DFT results

1. Hf0.5V0.5N (Fm-3m), random solid solution: r²SCAN mean sizes of spin moments in atomic spheres (V) 1.58 μB
2. rutile germanium dioxide, interstitial fluorine (F_i) diffusion, 1- charge state: HSE (remark: this method missed its lab check) migration barrier (along [0 0 1]) 0.07 eV